DFT results

Crystal  Symmetry  System  Method  Remark  Energy of formation [eV]
alpha-ditantalum carbide  -  neutral missing tantalum atom, (0001) biaxial strain ε = -1.5%, 27-atom cell, C-rich limit  PET-OMAD-S (machine-learned potential)  -  3.6
lutetium(III) fluoride  P-3c1  neutral missing fluorine atom (next to 6 F and 3 Lu), in the fluorine-rich limit, using a cell of 24 atoms  SevenNet-0 (machine-learned potential)  -  5.0
CaF2  I4/mmm  neutral H interstitial, under +1.5% of biaxial strain in the (001) plane, 24-atom cell, Ca-rich  GGA-PBE  doubtful: it includes the strain energy of another functional's geometry  2.5
In3 N6 Sc2 Y1  P3m1  neutral missing indium atom (site 1 of 3), 36-atom cell, μ_i = μ_i(pure element)  SevenNet-0+D3(BJ) (machine-learned potential)  -  1.6